Simulation summary

Within ωB97X-D3(BJ), gaseous GaH2Ph⁺ (doublet, cation of: dihydrido(phenyl)gallium) is found to have a center-to-ligand Ga-H separation of 1.545 Å, a center-to-ligand Ga-C separation of 2.072 Å, a ∠C–Ga–H of 112 degrees and a θ(H–Ga–H) of 137 degrees. Within ωB97X-D3(BJ), gaseous GaH(NMe3) (name: hydrido(trimethylamine)gallium) is found to have a center-to-ligand Ga-H separation of 1.691 Å, a d(Ga–N) of 2.342 Å and a ∠H–Ga–N of 84 degrees.